PBE0-D3(BJ)/SMD//B3LYP-D4 with no outer waters and a literature proton hydration energy run on the aqueous equilibrium [Cr(C2H8NO)(OH)(H2O)4]³⁺ ⇌ [Cr(C2H6NO)(H2O)4]²⁺ + H2O + H⁺, ligand, in any protonation state: ethanolamine (remark: the same calculation in ωB97M-V/SMD missed its lab check; the method's mean absolute error on like measurements is 4.1 log units) finished: acid ionization constant (pK_a) at 25 °C = -2.0
PBE0-D3(BJ)/SMD//B3LYP-D4 with 12 explicit outer waters run on protolytic equilibrium [Pb(C₄H₄O₆)(H₂O)₂] ⇌ [Pb(C₄H₃O₆)(H₂O)₂]⁻ + H⁺ in aqueous medium, ligand, in any protonation state: L-tartrate (remark: the same calculation in ωB97M-V/SMD missed its lab check; the method's mean absolute error on like measurements is 2.2 log units) finished: acid ionization constant (pK_a) at 25 °C = 5.6
r2SCAN-D4/SMD//B3LYP-D4 with no outer waters and a literature proton hydration energy run on the aqueous equilibrium [Pb(SO4)(H2O)3] ⇌ [Pb(SO4)(OH)(H2O)]⁻ + H2O + H⁺, ligand, in any protonation state: sulfate (remark: the same calculation in ωB97M-V/SMD missed its lab check; the method's mean absolute error on like measurements is 4.0 log units) finished: acid ionization constant (pK_a) at 25 °C = 8.9
LC-ωPBE-D3(BJ)/SMD//B3LYP-D4 with no outer waters and a literature proton hydration energy run on [TeO₂(OH)]⁻ = [TeO₃]²⁻ + H⁺ (aqueous) (remark: the same calculation in ωB97M-V/SMD missed its lab check; the method's mean absolute error on like measurements is 4.1 log units) finished: acid ionization constant (pK_a) at 25 °C = 19.4
ωB97M-V/C-PCM//B3LYP-D4 with no outer waters and a literature proton hydration energy run on equilibrium [Mn(C₂H₃O₂)(H₂O)₄]⁺ + H₂O ⇌ [Mn(C₂H₃O₂)(OH)(H₂O)₄] + H⁺ in aqueous solution, ligand, in any protonation state: acetate (remark: the same calculation in ωB97M-V/SMD missed its lab check) finished: acid ionization constant (pK_a) at 25 °C = 10.3
PBE0-D3(BJ)/SMD//B3LYP-D4 with no outer waters and a literature proton hydration energy run on protolytic equilibrium [Sn(C₂H₃O₂)(OH)₃(H₂O)₂] ⇌ [Sn(C₂H₃O₂)(OH)₄(H₂O)]⁻ + H⁺ in aqueous medium, ligand, in any protonation state: acetate (remark: the same calculation in ωB97M-V/SMD missed its lab check; the method's mean absolute error on like measurements is 4.1 log units) finished: acid ionization constant (pK_a) at 25 °C = 4.9
r2SCAN-D4/SMD//B3LYP-D4 with 12 explicit outer waters run on protolytic equilibrium [Sn(C₃H₂O₄)(OH)₂(H₂O)₂] ⇌ [Sn(C₃H₂O₄)(OH)₃(H₂O)]⁻ + H⁺ in aqueous medium, ligand, in any protonation state: malonate (remark: the same calculation in ωB97M-V/SMD missed its lab check; the method's mean absolute error on like measurements is 2.6 log units) finished: acid ionization constant (pK_a) at 25 °C = 3.4
ωB97M-V/SMD//B3LYP-D4 with 12 explicit outer waters run on protolytic equilibrium [MoO₂(C₂H₃O₂)(C₂H₄O₂)(OH)(H₂O)] ⇌ H⁺ + [MoO₃(C₂H₃O₂)(C₂H₄O₂)]⁻ + H₂O in aqueous medium, ligand, in any protonation state: acetate (remark: this method missed its lab check; the method's mean absolute error on like measurements is 1.6 log units) finished: acid ionization constant (pK_a) at 25 °C = 2.1, ΔrG° at 25 °C = 11.9 kJ/mol